DFT results

p(2×2)-reconstructed clean Si(100) with buckled dimers, one impact of a neutral 25 eV Ar atom, incident at 55° from the normal, on a line that passes 0.80 Å from Si at the top and 1.31 Å from Si 1.4 Å below the top, slab at 0 K by PBEsol on r²SCAN geometries (remark: not checked against measurements; not converged with the k-mesh; one trajectory, not a mean) → net energy change of the relaxed slab plus any departed species at rest, relative to the pristine slab and the free projectile 2.52 eV